- Ru2Co3 (C2/m), (100) surface, 7.2 Å film: DFT-LDA (remark: doubtful: it includes the strain energy of another functional's geometry) surface energy γ 3.47 J/m2
- In$_{2}$ZnMg$_{6}$(10-10) surface (P-62m), 14.0 Å thick film: PET-OMat-S (machine-learned potential) surface energy γ 0.59 J/m2
- Pt$_{2}$YMg$_{4}$(001) surface (P4$_{2}$/mnm), 4.4 Å thick film: GGA-PBEsol surface energy γ 1.11 J/m2
- TiMgLi$_{2}$O$_{4}$(100) surface (I-4m2), 6.0 Å thick film: GGA-PBEsol surface energy γ 0.88 J/m2
- Ir$_{2}$SrSi$_{2}$(100) surface (I4/mmm), 12.3 Å thick film: BLYP (remark: doubtful: it includes the strain energy of another functional's geometry) surface energy γ 1.16 J/m2
- CoFe$_{4}$Si(101) surface (P4/mmm), 10.6 Å thick film: N12 (remark: doubtful: it includes the strain energy of another functional's geometry) surface energy γ 2.78 J/m2
- Ru$_{3}$TaTi$_{2}$(010) surface (Cmmm), 19.5 Å thick film: GAM (remark: doubtful: it includes the strain energy of another functional's geometry) surface energy γ 2.78 J/m2
- ZnLa$_{3}$N(11-20) surface (R-3c), 14.1 Å thick film: SevenNet-l3i5 (machine-learned potential) surface energy γ 0.35 J/m2